## CsRbReO4 [I-4]
r2SCAN+rVV10 results
avg. spin mag. moment per Re (own + induced): 1 Bohr magnetons

## C6H6MnN4S2 [P21/c]
r2SCAN+rVV10 results
avg. spin mag. moment per Mn (own + induced): 5 Bohr magnetons